Simulation summary

We ran HSE06 (relaxed in HSE06) + transition-state theory with r²SCAN prefactors on a-Ga-Zn-O (Ga:Zn = 1:1) containing an H_i defect (162-atom sample no. 4) (remark: a learned potential made the glass; the activation energy is too high, to judge by measurements) and found that its log10 of the defect diffusivity in cm²/s, charge +1, 100 °C is -17.7, its log10 of the defect diffusivity in cm²/s, charge +1, 200 °C is -14.3, its log10 of the defect diffusivity in cm²/s, charge +1, 300 °C is -12.0 and its log10 of the defect diffusivity in cm²/s, charge +1, 400 °C is -10.5. We ran DFT-PBEsol on the band of the Si-H stretch of SiH bonded to three C (12 modes per cell) on 4H-SiC(0001) with one Si–H bond at every outermost Si atom (1.0 nm² cell) (remark: not checked against measurements) and found that its infrared band strength per cell for out-of-plane polarisation is 150 km/mol. When the Cr_Mo defect in 2H-molybdenum diselenide is calculated with DD-RSH-CAM (remark: this method missed its lab check on levels), the zero-phonon line for hole capture in charge state -1 is 0.79 eV. We ran DFT-PBEsol on a 5-atom Pd cluster on Ru(0001) (lowest form found, unreacted with the surface) (remark: the same calculation in r2SCAN+rVV10 missed its lab check) and found that its energy per atom to break the cluster up completely into isolated adatoms on the surface is 0.34 eV, its formation energy per atom with respect to bulk metal is 0.00 eV, its per-atom atomization energy of the supported cluster, to free atoms and the bare surface is 4.45 eV and its ΔE of fission into supported clusters of size 3 and 2 is 0.73 eV.